Simulation summary

Task: estimate the r²SCAN result for interstitial carbon at the asymmetric Σ27 grain boundary (1 $\bar{4}$ 1)/($\bar{1}$1 $\bar{4}$ 5) in body-centred cubic molybdenum (35.4° misorientation) (number 21 of 67 candidate sites, most stable first, ranked by a machine-learned force field, solute areal density 0.79 nm⁻²) (remark: not checked against measurements).
Answer: solute segregation energy with respect to the most stable solute site in bulk Mo (negative for attraction) -1.52 eV